According to harmonic transition-state theory on r2SCAN+rVV10//rev-vdW-DF2, *CH3CH(CH3)CHC(CH3)CH3 → *CH3C(CH3)CHC(CH3)CH3 + *H over Ru(10-15) (remark: the same calculation in rev-vdW-DF2 missed its lab check on barriers) has a log10 of the forward rate constant in s⁻¹ at 200 °C of 11.4, a log10 of the forward rate constant in s⁻¹ at 300 °C of 11.8, a log10 of the forward rate constant in s⁻¹ at 400 °C of 12.0, a base-10 logarithm of the per-site reverse rate constant in s⁻¹ at 300 °C and unit coverages of 5.4 and a log10 of the reactive sticking probability at 300 °C of 0.0.